trigonal TaWCrN3 (No. 156) by MACE-MPA-0 (machine-learned potential) -> second-order elastic constant C44 90.36 GPa, Poisson's ratio ν_H in the Hill approximation 0.315, longitudinal sound velocity v_l (polycrystalline) 5.905 km s⁻¹, transverse sound velocity v_t of the polycrystalline aggregate 3.068 km s⁻¹, Debye temperature Θ_D from the average sound velocity 476.2 K